DFT results

DFT-PBEsol run on SrSn5 (P6/mmm) (remark: without LO-TO splitting) finished: highest Γ-point phonon frequency = 152 cm-1
DFT-PBEsol run on WRu₂Pd (P4/mmm, No. 123) finished: V/N = 14.1 A^3/atom
DFT (r2SCAN) run on Hg₄Se₃S (Amm2, No. 38), at 3 GPa finished: lowest zone-center optical phonon frequency (negative if imaginary) = -27.67 cm-1
G0W0+BSE run on Sc2InAlN4 (Pm) finished: RI at 589 nm (incl. excitons) = 2.610
MEAM (force field) run on FeCo₄ (I4/m, No. 87) finished: V/N = 11.3 A^3/atom
DFT-PBEsol run on Y₃ScS₈ (P1, No. 1) finished: ΔH_f = -1.76 eV per atom
r2SCAN+D3(BJ) run on Pt₅S₃Se₅Te₂ (P3m1, No. 156) finished: V/N = 21.1 A^3/atom
Stillinger-Weber (force field) run on Hg₆ZnS₂Se₅ (R3m, No. 160), shear strain of +1.12% between the [0001] and [11̄00] directions (remark: without LO-TO splitting) finished: highest Γ-point phonon frequency = 339 cm-1
DFT-PBEsol run on YCu₂Si (P6₃/mmc, No. 194) finished: bulk modulus K = 109 GPa
DFT-PBEsol run on Lu₂ZnTiO₆ (R3̄, No. 148) finished: bulk modulus K = 133 GPa
HISS run on Fe₈B₃C (P422, No. 89) (remark: doubtful) finished: V/N = 9.5 A^3/atom
DFT-PBEsol run on FePt2Sb (I4/mmm), on the lattice of FeRh2Sb finished: net spin moment = 0.71 μB/atom
MS0 run on SrGe2Te3 (P-3m1) finished: ΔH_f = -0.56 eV per atom
PBEsol+U run on 2H-YCuO2 (P63/mmc), +0.8% uniaxial strain along [0001] finished: calculated minimum vertical band gap = 3.369 eV
DFT-PBEsol run on Ag₃Cu₂ (C2/m, No. 12) finished: D(E) averaged from about 0.4 eV below to about 0.4 eV above E_F = 0.279 states/eV per atom, maximum phonon frequency at Γ (simulation cell) = 191.8 cm-1
MACE-MPA-0+D3(BJ) (machine-learned potential) run on In5GaAs2P2Sb2 (C2) finished: V/N = 28.5 A^3/atom